Simulation summary

Calculations on Rh segregated at the Σ5 (310)[001] symmetric tilt grain boundary in bcc Mo (0.78 nm² per solute atom) with RPBE (remark: the same calculation in r2SCAN missed its lab check) yield a segregation energy from a substitutional site in bulk Mo (negative if bound) (most stable site) of -0.81 eV.